First-principles data

With transition-state theory with Eckart tunneling on ωB97M-V//ωB97X-D3(BJ), we obtain for the gas-phase abstraction SiHCl3 + SiH3 → SiHCl2 + SiH3Cl a log10 of the reaction probability per collision (100 °C, high-pressure limit) of -15.3, a log10 of the reaction probability per collision (200 °C, high-pressure limit) of -12.9, a log10 of the reaction probability per collision (300 °C, high-pressure limit) of -11.4 and a log10 of the reaction probability per collision (400 °C, high-pressure limit) of -10.3.